| Crystal | Symmetry | System | Theory | Remark | E_form [eV] |
|---|---|---|---|---|---|
| Ti₂Hf₃C₂N₃ | R3̄m | Ti_Hf⁰ (next to 6 N), pure-element reservoirs, 40-atom supercell | DFT-r2SCAN | - | 0.0 |
| Al₃RhNb₂ | P6₃/mmc | Rh_Al⁰, pure-element reservoirs, 36-atom supercell | WC | doubtful: it includes the strain energy of another functional's geometry | 0.4 |
| CdPb₂Te₃ | P3̄m1 | V_Te⁰ (next to 3 Cd and 3 Pb), pure-element reservoirs, 24-atom supercell | DFT (LDA) | - | 1.9 |
| Ga₉Ir₂Ba | P6/mmm | V_Ir⁰, pure-element reservoirs, 24-atom supercell | DFT-HSE06 | doubtful: it includes the strain energy of another functional's geometry | 2.7 |
| In2Ga2Al3Sb7 | Imm2 | neutral Ga-on-In antisite, 28-atom cell, from the pure elements | mBEEF | doubtful: it includes the strain energy of another functional's geometry | 0.0 |
| In6GaN2As5 | R3m | neutral Ga interstitial, 42-atom cell, from the pure elements | WC | doubtful: it includes the strain energy of another functional's geometry | -0.1 |
| Al₂GaSc₃N₆ | P3̄m1 | Sc_Ga⁰, pure-element reservoirs, 48-atom supercell | DFT-HSE06 | doubtful: it includes the strain energy of another functional's geometry | -3.7 |
| Pt₁₄HfMg | P4/mmm | Bᵢ⁰, pure-element reservoirs, 32-atom supercell | DFT-PBEsol | - | -0.4 |
| Mo₂TiSi₂C₅ | P3m1 | V_C⁰ (site 1 of 5), pure-element reservoirs, 40-atom supercell | DFT-HSE06 | doubtful: it includes the strain energy of another functional's geometry | 0.8 |
| In₉Sc₂Ca | P4/mmm | Hᵢ⁰, pure-element reservoirs, 24-atom supercell | DFT-HSE06 | doubtful: it includes the strain energy of another functional's geometry | 0.5 |
| LiAlO2 | I41/amd | neutral Al vacancy, 40-atom cell, from the pure elements | AM05 | doubtful: it includes the strain energy of another functional's geometry | 11.9 |
| ordered AlP₀.₁₂₅As₀.₃₇₅Sb₀.₅ | C2 | Fᵢ⁰, pure-element reservoirs, 32-atom supercell | DFT-r2SCAN | - | -2.9 |
| Nb5Au2 | I4/mmm | neutral O interstitial, 35-atom cell, Nb-rich | MACE-MPA-0 (machine-learned potential) | - | -2.4 |
| VPbO₃Cl | Pnma | v_O⁰ (2-fold site), pure-element reservoirs, 48-atom supercell | r2SCAN+rVV10 | doubtful: it includes the strain energy of another functional's geometry | 3.0 |
| ZnCuPt₂ | R3̄m | V_Pt⁰, pure-element reservoirs, 36-atom supercell | DFT-r2SCAN | - | 1.6 |
| AuPd₃La₂P₄ | P4̄m2 | Au_Pd⁰ (4-fold site), pure-element reservoirs, 40-atom supercell | SevenNet-0 (machine-learned potential) | - | 0.7 |
| Ti₂SiMoC₄ | P3m1 | Ti_Mo⁰ (site 2 of 2), pure-element reservoirs, 48-atom supercell | PET-OMAD-S (machine-learned potential) | - | -1.3 |
| Y₂Ge₃ | Immm | V_Ge⁰ (9-fold site), supercell size: 25 atoms, chemical potential limit: Y-rich | DFT-PBEsol | - | 0.1 |
| SnTaHfSe₆ | Cm | V_Se⁰ (next to 2 Hf and 1 Ta), pure-element reservoirs, 27-atom supercell | HSE06+D3(BJ) | doubtful: it includes the strain energy of another functional's geometry | 2.6 |
| ZrY₂O₅ | C2/c | Zr_Y⁰, pure-element reservoirs, 32-atom supercell | r2SCAN+D3(BJ)-ATM | - | 2.3 |
| Sn₂Ti₆O | P3̄m1 | Snᵢ⁰, pure-element reservoirs, 27-atom supercell | DFT-PBEsol | - | 4.4 |
| VTiHf₂O₈ | Pmmm | Ti_Hf⁰ (site 2 of 2), pure-element reservoirs, 36-atom supercell | DFT-HSE06 | doubtful: it includes the strain energy of another functional's geometry | 1.3 |
| CaMnSb2 | P4/nmm | neutral Sb vacancy (8-fold site), 32-atom cell, from the pure elements | r2SCAN+rVV10 | not the ground state; doubtful | 1.1 |
| Ga₃Rh₂Ru | P4/mmm | Ru_Rh⁰, pure-element reservoirs, 24-atom supercell | DFT-r2SCAN | - | 0.8 |